Calculated properties

1. Ta6Nb, (100) film, about 10 Å thick ({210} on the underlying cubic axes): DFT-HSE06 density of states within about 0.2 eV of the Fermi level 0.973 states/eV per atom
2. O$_{6}$RaSb$_{2}$ (P$\bar{3}$1m, no. 162): DD-PBE0 calculated widest gap near the Fermi level 5.931 eV, calculated gap between filled and empty levels 5.931 eV
3. BaCuAs (barium copper arsenide) (P2$_{1}$3, no. 198), La replacing Ba (La$_{Ba}$), 1-in-16 replacement: r²SCAN+rVV10 substitution energy 0.43 eV
4. Ca4Mg3H14 (P31m), neutral Ca vacancy (site 2 of 2), 63-atom cell: DD-r²SCANH calculated gap between filled and empty levels 0.000 eV